Calculated properties

With HSE06 on r2SCAN geometries, we obtain for a Zn atom (bonded to 4 O; 3.17 Å from the defect) at interstitial H (charge +1; as a hydroxyl; nearest metals Zn at 2.5 Å, Zn at 2.5 Å, In at 2.8 Å, In at 2.9 Å and In at 3.1 Å) in amorphous ternary oxide containing indium and zinc in a mole ratio of 1 to 1 (remark: such values missed their lab check; a learned potential made the glass) a QCC C_Q for Zn-67 of 22.0 MHz.

Calculations on a Zn atom (bonded to 5 O at 2.02 to 2.22 Å) in amorphous In-Ga-Zn oxide (In:Ga:Zn = 1:3:2) (defect-free, quenched sample 7) with r2SCAN (remark: such values missed their lab check; a learned potential made the glass) yield a QCC C_Q for Zn-67 of 9.3 MHz and an EFG asymmetry parameter η of 0.75.

With HSE06 on r2SCAN geometries, we obtain for a Zn atom (bonded to 4 O; 3.15 Å from the defect) at an O vacancy (charge 0; the missing O was bonded to 1 In, 1 Ga and 1 Zn; nearest metals Ga at 1.6 Å, In at 1.8 Å, Zn at 1.9 Å, Zn at 3.1 Å and Zn at 3.1 Å) in low-density a-InGaZnO$_{4}$ (ρ = 5.53 g/cm³) (remark: such values missed their lab check; a learned potential made the glass; includes a lasting rearrangement of the glass) a QCC C_Q for Zn-67 of 23.5 MHz.

With HSE06 on r2SCAN geometries, we obtain for a Zn atom (bonded to 4 O at 1.93 to 2.01 Å) in amorphous ternary oxide containing gallium and zinc in a mole ratio of 1 to 1 (non-defective cell, melt-quench realization 2) (remark: such values missed their lab check; a learned potential made the glass) a QCC C_Q for Zn-67 of -14.5 MHz.

Calculations on a Zn atom (bonded to 4 O; 2.03 Å from the defect) at an O vacancy (charge +2; the missing O was bonded to 2 In, 1 Ga and 1 Zn; nearest metals In at 1.9 Å, Zn at 2.0 Å, Ga at 2.4 Å, In at 2.6 Å and Zn at 3.2 Å) in a-In–Ga–Zn–O with cation ratio In:Ga:Zn = 1:1:4 with LAK on r2SCAN geometries (remark: such values missed their lab check; a learned potential made the glass) yield a QCC C_Q for Zn-67 of 37.2 MHz.

With r2SCAN, we obtain for a Zn atom (bonded to 4 O; 3.99 Å from the defect) at interstitial H (charge +1; as a hydroxyl; nearest metals Ga at 2.3 Å, Zn at 2.5 Å, In at 2.5 Å, Ga at 2.6 Å and Zn at 2.9 Å) in a-In–Ga–Zn–O with cation ratio In:Ga:Zn = 2:1:2 (remark: such values missed their lab check; a learned potential made the glass) a QCC C_Q for Zn-67 of 9.7 MHz and an EFG asymmetry parameter η of 0.53.

With HSE06 on r2SCAN geometries, we obtain for a Zn atom (bonded to 4 O; 3.89 Å from the defect) at an O vacancy holding one H (charge +1; as H on metal; the missing O was bonded to 4 Zn; nearest metals Zn at 2.0 Å, Zn at 2.1 Å, Zn at 2.2 Å, Zn at 2.6 Å and Zn at 3.6 Å) in amorphous ternary oxide containing indium and zinc in a mole ratio of 1 to 5 (remark: such values missed their lab check; a learned potential made the glass; includes a lasting rearrangement of the glass) a QCC C_Q for Zn-67 of -25.2 MHz.

With r2SCAN, we obtain for a Zn atom (bonded to 4 O; 3.50 Å from the defect) at an O vacancy holding one H (charge +1; as H on metal; the missing O was bonded to 1 In, 1 Ga and 2 Zn; nearest metals Zn at 1.9 Å, In at 2.0 Å, Ga at 2.9 Å, Zn at 3.5 Å and Zn at 3.6 Å) in a-In–Ga–Zn–O with cation ratio In:Ga:Zn = 5:1:6 (remark: such values missed their lab check; a learned potential made the glass; includes a lasting rearrangement of the glass) a QCC C_Q for Zn-67 of 25.9 MHz and an EFG asymmetry parameter η of 0.35.

Calculations on a Zn atom (with a share of the trapped electrons; neighbours O at 1.85, 1.89 and 2.04 Å; nearest metal Zn at 2.61 Å; 1.92 Å from the defect) at an O vacancy (charge 0; the missing O was bonded to 1 In and 3 Zn; nearest metals Zn at 1.7 Å, In at 1.9 Å, Zn at 1.9 Å, Zn at 2.2 Å and Zn at 3.0 Å) in amorphous In-Zn oxide (In:Zn = 1:3) with HSE06 on r2SCAN geometries (remark: such values missed their lab check; a learned potential made the glass; it may ionize in a larger cell; the sign means little, as η is near 1) yield a QCC C_Q for Zn-67 of -40.0 MHz and an EFG asymmetry parameter η of 0.94.

Calculations on a Zn atom (bonded to 3 O; to 4 O without the defect; 1.96 Å from the defect) at an O vacancy (charge 0; the missing O was bonded to 4 Zn; nearest metals Zn at 1.5 Å, Zn at 1.7 Å, Zn at 2.0 Å, Zn at 2.1 Å and Zn at 2.8 Å) in amorphous ternary oxide containing gallium and zinc in a mole ratio of 1 to 5 with HSE06 on r2SCAN geometries (remark: such values missed their lab check; a learned potential made the glass) yield a QCC C_Q for Zn-67 of 24.3 MHz.

With r2SCAN, we obtain for a Zn atom (bonded to 4 O at 1.86 to 2.05 Å) in amorphous ternary oxide containing indium and zinc in a mole ratio of 5 to 1 (non-defective cell, melt-quench realization 2) (remark: such values missed their lab check; a learned potential made the glass) a QCC C_Q for Zn-67 of 28.7 MHz and an EFG asymmetry parameter η of 0.74.

Calculations on a Zn atom (bonded to 4 O at 1.90 to 2.17 Å) in a-In–Ga–Zn–O with cation ratio In:Ga:Zn = 2:1:3 (non-defective cell, melt-quench realization 1) with HSE06 on r2SCAN geometries (remark: such values missed their lab check; a learned potential made the glass) yield a QCC C_Q for Zn-67 of 29.2 MHz.